PBEsol predicts that L12 FeNi3 [Pm-3m] (remark: doubtful: the cell and its end members may not have kept one structure) has a ΔE_mix vs. Fm-3m Ni and Fm-3m Fe of -96.07 meV atom⁻¹.
WC predicts that tetrataenite (FeNi) (remark: doubtful: it includes the strain energy of another functional's geometry) has a ΔE_mix vs. Fm-3m Ni and Fm-3m Fe of -82.63 meV atom⁻¹.